DFT results

- Nb5Cu4Si4 in I4/m, r2SCAN structure: HSE06 hybrid DFT specific Sharvin conductance, (001) plane 0.299 ×10¹⁵ S/m², specific Sharvin conductance, (100) plane 0.243 ×10¹⁵ S/m², specific Sharvin conductance, (110) plane 0.246 ×10¹⁵ S/m², specific Sharvin conductance, (101) plane 0.294 ×10¹⁵ S/m², specific Sharvin conductance, (111) plane 0.289 ×10¹⁵ S/m²
- bare (110) face of tungsten, tetrakis(tert-butoxo)hafnium adsorbed on a full inhibitor layer of butanethiol (bound by BuSH → C4H9* + S* + ½ H2; 2.7 per nm²), less one molecule per cell,, 1.48 nm² periodic slab model: transition-state theory on rev-vdW-DF2//r2SCAN+rVV10 (remark: not checked against measurements; with estimated vibrations) k_B T² d ln k_des/dT for molecular desorption at 250 °C 0.92 eV, lg(k_des/s⁻¹), molecular desorption, T = 150 °C 9.9, lg(k_des/s⁻¹), molecular desorption, T = 250 °C 12.0
- amorphous oxide of In and Ga in the atomic ratio 3:1, O atom (bonded to 1 In and 2 Ga at 1.82 to 2.08 Å), defect-free, melt-quenched sample 4: LAK on r2SCAN geometries (remark: such values missed their lab check; a learned potential made the glass) ¹⁷O quadrupolar coupling constant C_Q 4.74 MHz
- bare (0001) face of ruthenium, reaction [C2F3O2]* + Hf(NMe2)4 → NMe2* + [C2F3O2]Hf(NMe2)3* (Hf(NMe2)4 = tetrakis(dimethylamido)hafnium) at a full inhibitor layer of CF3COOH (bound by CF3COOH → C2O2F3* + ½ H2; 6.3 per nm²), less one molecule per cell,, 1.57 nm² periodic slab model: r2SCAN+rVV10 (remark: not checked against measurements) energy of the adsorbed products relative to the separated reactants -1.85 eV
- single gas-phase pair of neutral Cl and Ti atoms, lowest electronic state found, relative to the separated-atom limit: scalar-relativistic MP2 (remark: not checked against measurements) interatomic potential at 1.1 Å 48.44 eV, interatomic potential at 1.2 Å 31.32 eV, interatomic potential at 1.3 Å 19.35 eV, interatomic potential at 1.4 Å 11.21 eV, interatomic potential at 1.5 Å 5.809 eV, interatomic potential at 1.8 Å -1.910 eV
- interstitial-C-containing asymmetric Σ27 GB in bcc Mo, planes (1 -4 1)/(-11 -4 5), misorientation angle 35.4°, number 21 of 67 candidate sites, most stable first, ranked by a machine-learned force field, solute areal density 0.79 nm⁻²: DFT (PBEsol) (remark: not checked against measurements) segregation energy relative to the most stable bulk Mo site (negative = bound) -1.53 eV
- Ga single atom on freestanding graphene with a one-hexagon pore whose 6 edge atoms are singly passivated by H, adatom at its adsorption site, supercell with 72 sheet atoms: r2SCAN+rVV10 WF, atom side 3.87 eV
- Ti(NH2)I2* + H* → Ti(NH2)I* + HI* on TiN(100) (N/Ti termination): optB88-vdW//rev-vdW-DF2 (remark: the same calculation in rev-vdW-DF2 missed its lab check; only an estimate, as no saddle converged; the top lies below the separated reactants or products) activation barrier with respect to the separately adsorbed reactants 1.83 eV
- Al1 Ru1 in Pm-3m, isolated 1.04 nm thick (100) slab, 7-atomic-layer slab, Al termination on both surfaces, ordered F overlayer adsorbed on the upper one at a coverage of 5.6 atoms/nm²: r2SCAN meta-GGA DOS(E_F) normalised by the number of atoms in the conductor 0.603 states/(eV atom)
- Ga1 In1 O4 Zn1 in R3m, As-for-Zn substitution (As_{Zn}), ordered structure, +3 charge state, defect concentration 1×10²⁰ cm⁻³, electron-phonon scattering neglected: HSE06 (partly with r2SCAN force constants) + T-matrix and Boltzmann transport (remark: the same calculation in r2SCAN missed its lab check on dopants that give free carriers; the defect's scattering is probably a little low; the real, disordered material conducts heat much less well) in-plane (⊥ c) lattice thermal conductivity at room temperature 19.1 W/m·K, lattice thermal conductivity along the c axis at room temperature 13.4 W/m·K
- hydroxylated monoclinic HfO2 (-111) facet with 2.3 terminal OH and 2.3 μ-OH groups per nm², O atom (in C7H12HfNO; bonded to H and Hf, and to Hf of the surface) of the adsorbed product of the step O-Hf(C5H5)(NMe2)2* + H2O → O-Hf(C5H5)(NMe2)(OH)* + HNMe2 (earlier: HfCp(NMe2)3 binds at O-H and loses NMe2 as HNMe2), coverage 0.76 × 10¹⁴ cm⁻²: HSE06 ΔSCF on r2SCAN+rVV10 geometries (remark: its lab check passed, but had no case like this; the product may have lower forms) O 1s XPS peak position on a binding-energy scale zeroed at the adsorbate-free surface's vacuum level and calibrated with one measured line 537.31 eV, XPS chemical shift of O 1s from the substrate component 2.11 eV
- conversion of IrH(PF3)4* + H* into Ir(PF3)4* + H2* on the Si-terminated IrSi(011) slab (bulk cell with b < a < c): rev-vdW-DF2 (remark: this method puts whole depositions too far uphill) surface reaction energy ΔE, each adsorbate in its own cell 0.17 eV
- α-cristobalite SiO2(101) slab with single (Q3) silanols at a coverage of 4.9 nm⁻², C atom (in C10H24N3W; bonded to N and 3 C; one of 2 alike) of the adsorbed product of the step O-H* + W(NtBu)2(NMe2)2 → O-W(NtBu)2(NMe2)* + HNMe2, coverage 0.61 × 10¹⁴ cm⁻²: HSE06 ΔSCF on r2SCAN+rVV10 geometries (remark: its lab check passed, but had no case like this; the product may have lower forms) C 1s XPS peak position on a binding-energy scale zeroed at the adsorbate-free surface's vacuum level and calibrated with one measured line 291.25 eV
- Rh(CH2CHCCH2) on Rh(211): RPBE//rev-vdW-DF2 (remark: the same calculation in rev-vdW-DF2 missed its lab check) formation energy with Rh(s), CH4(g) and H2(g) as reference states 4.41 eV
- hydroxylated m-ZrO2(001) slab with 7.5 bridge-bonded OH per nm² of surface, O atom (in ClMoO2; bonded to Mo) of the adsorbed product of the step O-H* + MoO2Cl2 → O-MoO2Cl* + HCl, coverage 0.93 × 10¹⁴ cm⁻²: r2SCAN on r2SCAN+rVV10 geometries (remark: the product may have lower forms) Bader charge on O in the ground state -0.78 e, Q_Bader of O (final state, incl. core-hole charge) -0.51 e, gain in QTAIM electron population of the adsorbate due to the core hole (exaggerates the charge transfer) 0.42
- gaseous H2CS, name: thioformaldehyde: ωB97M-V without VV10//ωB97X-D3(BJ) molecular dipole moment 1.69 D
- Zn1 Zr2 in I4/mmm, r²SCAN geometry: LAK + Boltzmann transport with a constant mean free path (remark: the same calculation in r2SCAN missed its lab check; the lattice has imaginary phonons at 295 K in one or more functionals) normal Hall coefficient at 295 K (low field along a, negative for n-type conduction) -3.63 ×10⁻¹⁰ m³/C, low-field ordinary Hall coefficient R_H at 295 K for B ∥ c -2.21 ×10⁻¹⁰ m³/C, directional mean of the ordinary Hall coefficient for ω_cτ ≪ 1 at 295 K (R_H < 0 for electrons) -3.16 ×10⁻¹⁰ m³/C
- wurtzite InN in P63mc, B on In's site: r2SCAN meta-GGA (remark: this charge state isn't settled) minimum B–N interatomic distance in charge state +4 1.46 angstrom, off-centre displacement of the B atom at charge +4 0.71 angstrom, minimum B–N interatomic distance in charge state +1 1.52 angstrom, off-centre displacement of the B atom at charge +1 0.58 angstrom
- surface reaction CH3C(CH)O* + O* ⟶ CH3C(C)O* + OH* on the Co(0001) slab: harmonic transition-state theory on r2SCAN+rVV10//rev-vdW-DF2 (remark: the same calculation in rev-vdW-DF2 missed its lab check on barriers) log10 of the forward reaction rate per site in s⁻¹ at unit coverages and 200 °C 0.5, log10 of the forward reaction rate per site in s⁻¹ at unit coverages and 300 °C 2.7, log10 of the forward reaction rate per site in s⁻¹ at unit coverages and 400 °C 4.3, log10 of the reverse rate constant in s⁻¹ at 300 °C, per site at unit coverages 8.7
- bare NiSi(010), in the setting Pnma, whose b is the shortest axis, O atom (in CO; bonded to C) of reacted Mo(CO)6 (split into C5MoO5 (on Ni and Si) and CO (on Ni)), coverage 0.89 per nm²: RPBE ΔSCF on r2SCAN+rVV10 geometries (remark: not checked against measurements; the thin slab distorts; the surface is metastable, as it has a lower form; other products may be lower) shift in oxygen 1s binding energy, referred to the vacuum level by adding the adsorbate-free surface's work function, from that of oxygen bonded to carbon in molybdenum hexacarbonyl vapor -2.31 eV
- amorphous Al2O3 with 7.2 OH per nm², reaction O-H* + MoF6 → O-MoF5* + HF at a full inhibitor layer of butylphosphonic acid (bound by BuPO3H2 + OH* → PC4H10O3* + H2O; 5.4 per nm²), 1.11 nm² cell, gas at 10 Pa: transition-state theory on HSE06-D3(BJ)//r2SCAN+rVV10 (remark: not checked against measurements; from a constrained structure, not a true saddle; one patch of a glass that a learned potential made; the reference layer relaxed to a lower form; the slab has a lower form; with estimated vibrations) log10(k/s⁻¹) from the adsorbed state at 400 °C -30.0
- interstitial H at the (112)[1-10] symmetric tilt grain boundary in C11b MoSi2, solute coverage 1.22 atoms/nm²: r2SCAN meta-GGA nearest-neighbor H-Mo distance (shortest) 1.89 angstrom, nearest-neighbor H-Si distance (shortest) 2.31 angstrom, hydrogen solute charge by Bader partitioning -0.30 e, additional expansion perpendicular to the boundary plane vs. the clean boundary 0.00 angstrom
- otherwise hydrogen-terminated Si(111) surface, band of the umbrella of GeH3 bonded to Si (one mode per cell) at the reacting site after the step GeH4(g) → GeH3* + H* (at two neighbouring top atoms (bare Si and bare Si)), slab model with a cell area of 1.2 nm²: DFT (PBEsol) (remark: the product may have lower forms) vibrational frequency in the harmonic approximation 734 1/cm
- Bi-doped Ge (Fd-3m, 3.12 at.% substitutional Bi, 1.4×10²¹ cm⁻³), neutral dopants arranged periodically, fixed undoped r2SCAN cell, without spin-orbit interaction, E_c evaluated at L: TASK on r2SCAN geometries (remark: the same calculation in HSE06 missed its lab check) rigid-band blue shift of the absorption edge of the undoped host at the same electron density 0.694 eV, m*_opt (undoped host, rigid bands, same electron concentration) 0.194 mₑ, bare plasma energy for the same number of electrons in the rigid bands of the undoped host 3.11 eV
- perovskite-type BaTiO3, (110) film at -2% biaxial strain, space group Amm2: r2SCAN+rVV10 (remark: not checked against measurements) ΔE_strain relative to the unstrained structure 45.0 meV per formula unit, mean biaxial stress (negative if compressive) -6.4 GPa
- amorphous oxide of In and Zn in the atomic ratio 1:3, O atom (bonded to 4 Zn; 2.56 Å from the defect) at interstitial H (charge -1; as H on metal; nearest metals Zn at 1.7 Å, Zn at 1.7 Å, Zn at 2.5 Å, Zn at 2.7 Å and Zn at 2.8 Å): r2SCAN meta-GGA (remark: such values missed their lab check; a learned potential made the glass; usually not the lowest form at this charge) ¹⁷O quadrupolar coupling constant C_Q 2.33 MHz, quadrupolar asymmetry parameter η_Q 0.30
- K in Fm-3m, r²SCAN geometry: DFT (PBEsol) resistivity–mean free path product, constant-λ approximation 23.0 ×10⁻¹⁶ Ω m²
- reaction 3 Ir(acac)3(g) + 10 SiH3Cl(g) → Ir3Si5(s) + 9/2 CH3CHCH2(g) + 5 SiCl2(g) + 9 CH2CO(g) + 9/2 C2H4(g) + 9/2 CO2(g) + 15 H2(g), acac: acetylacetonate: optB88-vdW//rev-vdW-DF2 (remark: this method missed its lab check, putting depositions too far uphill) ZPE-uncorrected reaction energy (electronic energies only) 16.87 eV, free energy of reaction, ΔG_r, at 200 °C and a partial pressure of 1 bar for each gas -6.81 eV, free energy of reaction, ΔG_r, at 300 °C and a partial pressure of 1 bar for each gas -11.21 eV, free energy of reaction, ΔG_r, at 400 °C and a partial pressure of 1 bar for each gas -15.59 eV
- first transition state in the aqueous cleavage of the Al-O bond of Al(OH)2(H2O)-OSi(OH)3 (a cluster model of a silicate of Al) by HF2⁻, 3 further explicit waters, etchant at 1 mol/L, a path on which the metal first binds the new group; at this point: Al-F forms and H transfer: ωB97M-V/SMD//B3LYP-D4 bond order (Wiberg) of the Al–O linkage to the departing fragment 0.58, central Al atomic charge (IAO) 1.52 e, leaving-oxygen IAO charge -1.07 e, Wiberg bond order of the Al–F bond being formed 0.12
- cleavage of the CH2–S bond in gas-phase H2CS: r2SCAN-D4//ωB97X-D3(BJ) (remark: not checked against measurements) bond dissociation energy at 0 K 5.33 eV
- an isolated pair of neutral Ar and Sb atoms, lowest electronic state found, classical scattering by the repulsive part of the potential, by centre-of-mass energy: scalar-relativistic ωB97M-V (remark: not checked against measurements) momentum-transfer cross section at 100 eV 4.72 Å², momentum-transfer cross section at 300 eV 2.76 Å², momentum-transfer cross section at 1000 eV 1.40 Å², momentum-transfer cross section at 3000 eV 0.682 Å²
- amorphous Al2O3/amorphous In3GaZn2O8 heterostructure, O atom (bonded to 2 Al at 1.69 to 1.70 Å with an angle of 136°; 3.7 Å from the defect's centre; 1.9 Å into the amorphous Al2O3 from the interface) at an O vacancy (charge +2; 4.2 Å into the amorphous Al2O3 from the interface) in a stack: r2SCAN ΔSCF on HSE06 geometries (remark: atoms' shifts narrowly missed their lab check; one small model of the interface; includes a wider rearrangement of the stack) O 1s binding energy shift with respect to the same atom without the defect 0.18 eV